We ran B1WC on SiC (silicon carbide) [No. 156] (uniaxially strained by +1% along [11̄00]) and found that its threshold energy for strong absorption (10 per micrometer) is 5.644 eV, its reflectivity R(λ = 589 nm) is 19.10 %, its refractive index at 589 nm is 2.553, its extinction coefficient at 589 nm is 0.000, its refractive index at 193 nm is 3.795 and its extinction coefficient at 193 nm is 0.637. Measurements on unstrained SiC (trigonal) find a refractive index of 2.654 (293 K). We ran HSE06 hybrid DFT on SnCd₃Se₄ [No. 69] and found that its density of states within about 0.4 eV of the Fermi energy is 0.103 states/eV per atom. We ran r2SCAN meta-GGA on ordered IrAsTe₀.₂₅S₀.₇₅ [No. 146] and found that its V/N is 17.4 Å³ per atom. When Ag₃AsS₄ (silver thioarsenate) [No. 31] (+2% equibiaxial strain in (100)) is calculated with HSE06 hybrid DFT, the calculated band-gap energy is 1.63 eV. We ran GAM on NiB₂SiO₆ [No. 148] (remark: doubtful) and found that its electron band mass is 4.28 m₀. When BaCaNH [No. 186] is calculated with DD-r²SCANH, the threshold energy for strong absorption (10 per micrometer) is 3.242 eV, the reflectivity R(λ = 589 nm) is 17.63 %, the refractive index at 589 nm is 2.447, the extinction coefficient at 589 nm is 0.000, the refractive index at 193 nm is 1.836 and the extinction coefficient at 193 nm is 1.615. When ordered Y₂Se₀.₅Te₂.₅ [No. 12] (+2.4% equibiaxial strain in (010)) is calculated with DFT-LDA, the density of states within about 0.2 eV of the Fermi energy is 0.152 states/eV per atom. When ordered ZnSe₀.₈Te₀.₂ [No. 160] is calculated with SevenNet-0 (machine-learned potential), the V/N is 24.7 Å³ per atom. When ordered Sb₂S₀.₅Se₁.₅Te [No. 160] (-3% equibiaxial strain in (0001)) is calculated with TASK, the hole eff. mass (directional harmonic avg.) is 0.882 m₀. We ran DFT (PBEsol) on Co₄NiCu [No. 156] and found that its calculated band-gap energy is 0.00 eV. When LuV2 [P6/mmm] is calculated with r2SCAN meta-GGA, the enthalpy of formation is 0.42 eV atom⁻¹. We ran PBEsol+DMFT on TiFe₃Al₂ [No. 123] (-1.2% equibiaxial strain in (001)) and found that its calculated band-gap energy is 0.00 eV. When BeP₂ (beryllium diphosphide) [No. 14] is calculated with GLLB-SC (remark: doubtful), the electron band mass is 0.47 m₀. When a two-dimensional structure of ordered GaTe₀.₂₅Se₀.₂₅S₀.₅ is calculated with MS2, the hole eff. mass (directional harmonic avg.) is 0.223 m₀. We ran DFT (PBEsol) on RuPt₄NiSi₄ [No. 38] (+1% [100] uniaxial strain, lateral dimensions fixed) and found that its density of states within about 0.2 eV of the Fermi energy is 0.480 states/eV per atom, its energy relative to the unstrained structure is 1.583 meV per atom and its longitudinal stress in uniaxial tension (+) or compression (−) is 3.468 GPa. When ordered LiHf₀.₅Zr₁.₅N₃ [No. 8] (at 4 GPa) is calculated with TM, the calculated band-gap energy is 1.85 eV.